compound	case	method	remark	energy relative to bulk rutile (P42/mnm) and isolated HCl at 0 K [meV per cation]	bulk energy of the corresponding polymorph with respect to rutile (P42/mnm) [meV per cation]
isolated slab of 6 cation layers cleaved from bulk brookite TiO2 parallel to (001)	top and bottom surfaces each with 2 HCl added per 50 Å², Miller indices of the 9.2 × 5.4 × 5.1 Å cell	r2SCAN+rVV10	not checked against measurements; these methods wrongly put other TiO2 phases below rutile	105.2	-15.8